DFT results

Calculations on a 6-layer stack of BN in Ab Bc Ca Ab Ca Bc stacking (sites lettered from the bottom, anions in capitals) with optB86b-vdW (remark: not checked against measurements) yield an interlayer spacing between layers 1 and 2 from the bottom (nearest atomic planes) of 3.258 Å, an interlayer spacing between layers 2 and 3 from the bottom (nearest atomic planes) of 3.250 Å, an interlayer spacing between layers 3 and 4 from the bottom (nearest atomic planes) of 3.248 Å, an interlayer spacing between layers 4 and 5 from the bottom (nearest atomic planes) of 3.249 Å and an interlayer spacing between layers 5 and 6 from the bottom (nearest atomic planes) of 3.258 Å.